| formula | symmetry | functional | result |
|---|---|---|---|
| Pd₁₃Se₂ | P1̄ | r2SCAN | density ρ 11.04 g/cc; formation energy with respect to competing phases 39 meV atom⁻¹; cohesive energy per atom 3.97 eV atom⁻¹; density of states at the Fermi level 0.81 per eV per atom |
| CaAl2Si2-type BaMg₂As₂ | P3̄m1 | r2SCAN | calculated direct gap Eg^dir 1.94 eV |
| NaCuTe | P63/mmc | r²SCAN+rVV10 | density ρ 5.10 g/cc; formation energy with respect to competing phases 23 meV atom⁻¹; cohesive energy per atom 3.16 eV atom⁻¹ |
| CaZn4O5 | Cmc21 | r²SCAN+rVV10 | volume 12.6 Å3/atom |